First-principles data

Q: What does one-shot HSE06 on r2SCAN+rVV10 orbitals and geometries give for a free-standing (110) film of 6 cation layers cut from rutile (P42/mnm) TiO2 (2×1 cell, bare, doped with 1 Si for Ti per 38 Å² cell, dopants in the outermost cation layer) (remark: not checked against measurements)?
A: The solution energy (taking up α-cristobalite and giving off rutile TiO2) is 1.273 eV per Si.

Q: What does one-shot HSE06 on r2SCAN+rVV10 orbitals and geometries give for an m-Hf0.5Zr0.5O2 (001) slab in vacuum (P21/c, 6 cation layers) (Hf and Zr in alternate planes, 2×1 cell, bare, doped with 1 Si for Hf per 53 Å² cell, dopants in the middle layers) (remark: not checked against measurements)?
A: The solution energy (taking up α-cristobalite and giving off monoclinic HfO2) is 1.514 eV per Si.

Task: estimate the r2SCAN+rVV10 result for a slab model of the antipolar orthorhombic Pbca HfO2 (001) surface (free-standing, 6 cation layers) (clean film indexed on a 10.0 × 5.2 × 5.0 Å cell, 1 Si_Hf per 52 Å² surface supercell, dopants at the slab centre) (remark: not checked against measurements).
Answer: solution energy (taking up α-cristobalite and giving off monoclinic HfO2) 2.181 eV per Si and magnitude of the change on doping in the vacuum-level step 0.08 eV